Simulation summary

crystal	symmetry	method	result
SnZnAg$_4$	P4/mmm	r2SCAN	resistivity times mean free path along worst axis 14.6 ×10⁻¹⁶ Ω m²
Ga$_4$Zn$_3$MgY$_2$	P$\bar{4}$m2	r2SCAN	resistivity times mean free path along worst axis 33.4 ×10⁻¹⁶ Ω m²
Pt$_3$PdNi$_4$	P4/mmm	r2SCAN	resistivity times mean free path along worst axis 7.85 ×10⁻¹⁶ Ω m²; spin polarisation of current 10 %
La2SiTe	P63/mmc	r²SCAN+rVV10	resistivity times mean free path along worst axis 548 ×10⁻¹⁶ Ω m²
CaAl	Cmcm	r2SCAN	resistivity times mean free path along worst axis 26.2 ×10⁻¹⁶ Ω m²
Hf2Rh5GaB2	P4/mbm	r2SCAN	resistivity times mean free path along worst axis 45.7 ×10⁻¹⁶ Ω m²
Zn$_3$CuFe	P2$_1$/m	r2SCAN	resistivity times mean free path along worst axis 29.1 ×10⁻¹⁶ Ω m²
Zr2Pt2In	P4/mbm	r2SCAN	resistivity times mean free path along worst axis 31.2 ×10⁻¹⁶ Ω m²
NbRhAs2	Pnma	r2SCAN	resistivity times mean free path along worst axis 29.0 ×10⁻¹⁶ Ω m²
Pt$_5$BaGe$_3$	Cmcm	r2SCAN	resistivity times mean free path along worst axis 40.2 ×10⁻¹⁶ Ω m²
MgZn2-type Na$_2$K	-	r2SCAN	resistivity times mean free path along worst axis 25.1 ×10⁻¹⁶ Ω m²
Pd4Pt3P2	P-1	r2SCAN	resistivity times mean free path along worst axis 24.1 ×10⁻¹⁶ Ω m²
NdCo2Al8	Pbam	r2SCAN	resistivity times mean free path along worst axis 55.8 ×10⁻¹⁶ Ω m²
AlTi$_4$CN$_2$	P6$_3$/mmc	r2SCAN	resistivity times mean free path along worst axis 37.6 ×10⁻¹⁶ Ω m²
SnLaTe	P4/nmm	r²SCAN+rVV10	resistivity times mean free path along worst axis 40.8 ×10⁻¹⁶ Ω m²
ScLa$_3$Sr$_3$Se$_8$	R$\bar{3}$m	r²SCAN+rVV10	resistivity times mean free path along worst axis 35.4 ×10⁻¹⁶ Ω m²
Mn$_2$YLaSi$_2$	P4mm	r2SCAN	resistivity times mean free path along worst axis 69.4 ×10⁻¹⁶ Ω m²
Sc$_6$Ge$_2$BiSe$_3$	C2/m	r2SCAN	resistivity times mean free path along worst axis 42.4 ×10⁻¹⁶ Ω m²
Mo$_2$W	I4/mmm	r2SCAN	resistivity times mean free path along worst axis 7.85 ×10⁻¹⁶ Ω m²
Zn$_6$AgHf$_2$	P6/mmm	r2SCAN	resistivity times mean free path along worst axis 22.9 ×10⁻¹⁶ Ω m²
Zn$_3$Mg$_5$Sr	Cmcm	r2SCAN	resistivity times mean free path along worst axis 25.1 ×10⁻¹⁶ Ω m²
Pd$_2$Mg$_4$Ba	P4$_2$/mnm	r2SCAN	resistivity times mean free path along worst axis 21.2 ×10⁻¹⁶ Ω m²
AuPd$_4$Sc$_5$	P4/mmm	r2SCAN	resistivity times mean free path along worst axis 9.75 ×10⁻¹⁶ Ω m²
AgMn2Se4	P2/m	r2SCAN	resistivity times mean free path along worst axis 39.5 ×10⁻¹⁶ Ω m²; spin polarisation of current 100 %
TiTa2Sb	P42/mmc	r2SCAN	resistivity times mean free path along worst axis 15.7 ×10⁻¹⁶ Ω m²
BiRu$_3$La$_6$	P2$_1$/m	r2SCAN	resistivity times mean free path along worst axis 62.1 ×10⁻¹⁶ Ω m²
DyNiGe2	Immm	r2SCAN	resistivity times mean free path along worst axis 29.1 ×10⁻¹⁶ Ω m²
Th6AsSe2S3	C2/m	r2SCAN	resistivity times mean free path along worst axis 20.0 ×10⁻¹⁶ Ω m²
Nb6NiPd	I4/mmm	r2SCAN	resistivity times mean free path along worst axis 13.4 ×10⁻¹⁶ Ω m²
Ga$_3$In$_4$Zn	C2/m	r2SCAN	resistivity times mean free path along worst axis 12.4 ×10⁻¹⁶ Ω m²
Ti4SiN3	P63/mmc	r2SCAN	resistivity times mean free path along worst axis 12.6 ×10⁻¹⁶ Ω m²
Hf$_2$NiYN$_4$	Cmcm	r2SCAN	resistivity times mean free path along worst axis 109 ×10⁻¹⁶ Ω m²